First-principles data

Formula & Symmetry & Case & Functional & Remark & Result \\
\hline
Zr diffusion along the coincidence interface of Cu(111) with C-terminated 3C-SiC(-1-1-1) & - & matched at 13:9 surface cells, rotated by 13.9°, SiC strained by -1.4% and -1.4% & GGA-PBEsol & the same calculation in r2SCAN missed its lab check; an idealized interface & relative energy of substitutional Zr, referenced to the most stable Zr state there 0.00 eV; energy of the Zr_Cu–V_Cu pair relative to the most stable Zr state there 0.20 eV \\
α-quartz GeO$_2$ & - & magnesium atom occupying a germanium lattice site (Mg$_{\mathrm{Ge}}$), charge -1, spin 1/2, about C2 symmetry, nucleus: Ge with 4 O at 1.73 to 1.74 Å, 4.43 Å from the atom with the most spin, mean of 2 alike & r2SCAN on HSE06 geometries & the isotropic part lacks core polarization & a$_{iso}$(⁷³Ge) 0.80 MHz; ⁷³Ge dipolar hyperfine constant T (A∥ = a$_{iso}$ + 2T) 0.01 MHz \\
PtAl$_2$ & Fm$\bar{3}$m & freestanding (110) thin film (t = 0.42 nm), 2 atomic layers & PBEsol + non-self-consistent spin-orbit coupling on rescaled r2SCAN geometries & - & DOS at E$_F$ 0.844 states/(eV atom) \\
(2×1)-reconstructed Ge(100) surface with each dimer capped by one SH and one H and all SH on the same side of the row & - & band of the bend of SH bonded to Ge (mixed with the rock of CH3 bonded to Si; one mode per cell) at the reacting site after the step S-H* + SiMe3(NMe2) → S-SiMe3* + HNMe2, 1.3 nm² cell & GGA-PBEsol & not checked against measurements; the product may have lower forms; rough, from few k-points & per-cell infrared absorption intensity summed over x and y in the surface plane 130 km/mol \\
amorphous Ga-Zn oxide (Ga:Zn = 2:1) & - & H atom (of a hydroxyl; nearest O at 1.008 and 1.60 Å; its O has Ga at 1.84 Å (which has 4 O), Ga at 1.93 Å (5 O)) at interstitial H (charge +1; as a hydroxyl; nearest metals Ga at 2.3 Å, Ga at 2.5 Å, Ga at 2.5 Å, Ga at 2.7 Å and Zn at 2.8 Å) & HSE06 on r2SCAN geometries & such values missed their lab check, which had only other elements; a learned potential made the glass; includes a lasting rearrangement of the glass & ²H quadrupole coupling constant C_Q 0.167 MHz; EFG asymmetry parameter η 0.16 \\
zinc-blende CdTe & F-43m & Mg on Cd's site, in the growth that favours it most, with chemical potentials relative to the elements of -1.02 eV for Mg and 0 eV for Cd & r2SCAN+rVV10 with HSE06 band edges & not checked against measurements & formation energy at the VBM for charge state 0 0.02 eV; defect formation energy with E$_F$ halfway between the VBM and CBM 0.02 eV \\
interstitial hydrogen in low-density amorphous InGaZnO$_4$ (4.75 g/cm³) & - & 168-atom sample no. 8, Fermi level at the conduction band minimum, against ½H2 & DD-PBE0 & a learned potential made the glass; the activation energy is too high, to judge by measurements & formation energy of the most stable site plus percolation barrier for migration, charge +1 1.08 eV \\
hydroxylated hexagonal La2O3(0001), with 10.0 OH per nm² & - & reaction O-Ta(NtBu)(NEt2)2* + H2O → O-Ta(NtBu)(NEt2)(OH)* + HNEt2 (co-reactant's ligand exchange; following O-H* + Ta(NtBu)(NEt2)3 → O-Ta(NtBu)(NEt2)2* + HNEt2; the grafted Ta is bonded to one O and one OH of the surface), 1.20 nm² cell & r2SCAN+rVV10 & - & d(Ta-O) of the new bond, product 2.05 angstrom \\
gaseous SnH2(NMe2)2 & - & name: bis(dimethylamido)dihydridotin & G0W0@ωB97X-D3(BJ)//ωB97X-D3(BJ) & not checked against measurements & ionisation energy of occupied level 2, counted from the highest, degenerate levels grouped 8.4 eV; ionisation energy of occupied level 3, counted from the highest, degenerate levels grouped 11.1 eV; ionisation energy of occupied level 4, counted from the highest, degenerate levels grouped 11.6 eV; ionisation energy of occupied level 5, counted from the highest, degenerate levels grouped 11.9 eV; ionisation energy of occupied level 6, counted from the highest, degenerate levels grouped 12.9 eV; ionisation energy of occupied level 7, counted from the highest, degenerate levels grouped 13.7 eV \\
amorphous GaZnO_x (Ga/Zn = 1/5) & - & O atom (bonded to 1 Ga and 3 Zn; 3.85 Å from the defect) at interstitial H (charge +1; as a hydroxyl; nearest metals Zn at 2.5 Å, Zn at 2.5 Å, Zn at 2.6 Å, Zn at 2.8 Å and Zn at 2.9 Å) & r²SCAN & not checked against measurements; a learned potential made the glass; includes a lasting rearrangement of the glass; without the cell's charged background, about 0.2 eV higher per unit of positive charge; with the core hole its sign may differ & initial-state O 1s core-level binding energy shift relative to the O average in the defect-free film -0.10 eV; O 1s binding energy shift in the initial-state approximation, relative to the same atom without the defect -0.01 eV \\
SiHBr$_3$(ads) → SiBr$_3$(ads) + H(ads) on Si-terminated Mo$_5$Si$_3$(110) & - & - & r2SCAN+rVV10//rev-vdW-DF2 & the same calculation in rev-vdW-DF2 missed its lab check; the saddle is mainly another motion than the bond's breaking & E$_{TS}$ − E$_{IS}$, with the adsorbed reactant as initial state 0.08 eV; TS energy vs. gas-phase reactant -0.46 eV \\
B diffusion along the [1$\bar{1}$00] symmetric tilt boundary with a (11$\bar{2}$2) boundary plane in hcp Ru & - & - & RPBE & the same calculation in r2SCAN missed its lab check & segregation energy referenced to the solute's lowest-energy site in bulk Ru (negative values favor segregation) -1.41 eV \\
amorphous InZnO_x (In/Zn = 5/1) & - & O atom (bonded to 3 In; to 4 In without the defect; 2.70 Å from the defect) at an O vacancy holding two H (charge +2; as one H on metal and a hydroxyl; the missing O was bonded to 2 In and 1 Zn; nearest metals Zn at 1.9 Å, In at 2.3 Å, In at 2.5 Å, Zn at 2.7 Å and In at 3.4 Å) & HSE06 on r2SCAN geometries & such values missed their lab check; a learned potential made the glass & oxygen-17 quadrupolar coupling C_Q 5.97 MHz \\
the product complex of the gas-phase ligand exchange MoH(O)2Cl + AlH3 → MoH2(O)2 + AlH2Cl & - & singlet & ωB97X-D3(BJ) & - & entropy relative to the separated reactants at 298 K and 1 bar -152.2 J/(mol K); length of the additional O-Al bond between the two reactants 1.81 angstrom; MBO of the extra O–Al bond between the two reactants 0.77; Hirshfeld charge of the first reactant fragment -0.03 e \\
amorphous Al2O3 between W(110) electrodes with 6.2 more O per nm² & - & W atom (bonded to 1 H at 1.76 Å and 10 W at 2.62 to 3.21 Å; bonded to the added H; in the electrode's outer plane) at H on O's site (1.5 Å into the amorphous Al2O3 from the electrode's outer plane) in a stack & r2SCAN ΔSCF & atoms' shifts narrowly missed their lab check; one small model of the interface; the stack has a lower, rebuilt form; includes a wider rearrangement of the stack; atoms move off their sites & ΔE$_B$(W 4f) relative to the same atom in the defect-free system -0.51 eV \\
amorphous SiOCN with 11 at.% H (Si$_{40}$O$_{40}$N$_{18}$C$_{10}$H$_{14}$ model) & - & reaction Si-N + H2S → Si-SH + H-N of one molecule with one Si-N bond, at one 1.81 Å bond picked as typical, with the attacked Si bonded to 2 O and 2 N, and the leaving N to 3 Si at angles of 106° and 127° to the bond & transition-state theory on r2SCAN+rVV10 & not checked against measurements; the glass is a bond-switching model; no tunnelling or back reaction & log10(A/s⁻¹) at 900 °C (ZPE term included in A) 11.7 \\
alpha-Al2O3 & R-3c & interstitial Pt, net spin 1 μB at charge -1 and 0 μB at charge -2, in a metastable form at charge -1 & HSE & one charge is never the lowest (negative U); such values missed their lab check & relaxation energy in charge state -1, from the equilibrium geometry of charge state -2 1.79 eV; relaxation energy in charge state -2, from the equilibrium geometry of charge state -1 2.47 eV \\
Ru2Al3 & I4/mmm & interstitial P, under 1 bar each of PH3 and H2, if no compound forms & PBEsol on rescaled r2SCAN geometries & not checked against measurements & common logarithm of the equilibrium P-to-host atom ratio in solid solution at 100 °C -29.2; common logarithm of the equilibrium P-to-host atom ratio in solid solution at 400 °C -16.2; common logarithm of the equilibrium P-to-host atom ratio in solid solution at 800 °C -10.0 \\
H substituting for one Al atom at a depth of 1.1 Å in Al-terminated Al$_3$Ti(110) & - & H sits at the side of the vacancy, whose formation is included & BEEF-vdW on rescaled rev-vdW-DF2 geometries & the same calculation in rev-vdW-DF2 missed its lab check on pure metals & H-for-Al substitution energy vs. ½ H$_2$(g) and bulk Al 1.88 eV; E$_{seg}$ (vs. equivalent site 4.0 Å deep, negative when this site is preferred) -0.31 eV \\
one fluorine atom introduced into the amorphous Ti$_{47}$N$_{33}$O$_{20}$ structure & - & in one cell, at the highest saddle of the easiest endless path, with nearby atoms Ti 1.93, Ti 1.98, Ti 2.41 Å away, without zero-point energy & PBEsol on rescaled r2SCAN geometries & not checked against measurements; a site's energy may be too low, if the glass itself settled; a most stable site has a host atom moved to another place, and a lower one may have been missed; for H in metallic glasses such barriers are mostly above the measured ones; a learned potential made the glass & E$_a$ for diffusion 2.41 eV \\
water attack on B(OH)$_2$–OSi(OH)$_3$ with B–O bond rupture in the aqueous phase (molecular model of borosilicate glass) & - & 2 further explicit waters, in pure water, associative path & PBE0-D3(BJ)/SMD//B3LYP-D4 & this method missed its lab check & maximum Gibbs energy rise from the reactants or any minimum to a later transition state at 25 °C 65.3 kJ/mol; log10 of the per-bond transition state theory rate in s⁻¹ at 25 °C in pure H2O 1.4 \\
Al at the Σ3 (111)[1$\bar{1}$0] STGB of W (bcc) & - & substituting for W, 1.44 solute atoms per nm² & PBEsol + Landauer transport & the same calculation in r2SCAN missed its lab check on pure metals' clean boundaries; the functionals differ widely on the added resistance; may not be converged & change in specific resistance relative to the clean grain boundary 0.1 fΩ m²; RA 1.51 fΩ m²; average probability of electron reflection 58.4 %; Landauer conductance per unit cross-sectional area 0.3869 ×10¹⁵ S/m² \\
tellurantimony (Sb$_2$Te$_3$) & - & argon in an interstitial position (Ar$_{\mathrm{i}}$) & r2SCAN+rVV10 & - & shortest Ar–Te bond length, q = 0 3.13 angstrom \\
sodium and scandium co-doped ZnO, rocksalt phase, at 25% and 25% of the cation sites, respectively & - & stress-free, one quasi-random Zn24Na12Sc12O48 cell & r2SCAN+rVV10 & - & average volume per cation 20.88 Å3 \\